Compound; Space group; Case; Method; Result
CoRhIn4; Pmmm, #47; superlattice period 1 + 1; PBEsol; near-Fermi-level density of states (DOS, window half-width ≈ 0.4 eV) 0.587 states/eV per atom
BaSrCa2Ag2; Amm2, #38; superlattice period 1 + 1; optPBE-vdW; near-Fermi-level density of states (DOS, window half-width ≈ 0.4 eV) 0.941 states/eV per atom
SnGeSi2C2; I-4m2; 1 + 1 superlattice; LAK; near-Fermi-level density of states (DOS, window half-width ≈ 0.4 eV) 0.233 states/eV per atom
Ca2Cu2BiSb; P-4m2; 2 + 2 superlattice; r2SCAN; near-Fermi-level density of states (DOS, window half-width ≈ 0.4 eV) 0.051 states/eV per atom
hexagonal tungsten carbide; -; -; HSE06; near-Fermi-level density of states (DOS, window half-width ≈ 0.4 eV) 0.095 states/eV per atom
SrMg2SnGe; I4mm, #107; superlattice period 1 + 1; PBEsol; near-Fermi-level density of states (DOS, window half-width ≈ 0.4 eV) 0.380 states/eV per atom
CoAgPtNiAl4; Pmmm, #47; superlattice period 1 + 1; PBEsol+SOC; "near-Fermi-level density of states (DOS, window half-width ≈ 0.4 eV) 0.440 states/eV per atom; largest on-site spin moment 0.348 Bohr magnetons; maximum absolute site-resolved orbital moment m_orb 0.021 Bohr magnetons"
MnPd2Si; Cmcm, #63; -; MGGAC; "near-Fermi-level density of states (DOS, window half-width ≈ 0.4 eV) 0.311 states/eV per atom; spin polarisation near the Fermi level -11.11 %; largest on-site spin moment 4.114 Bohr magnetons"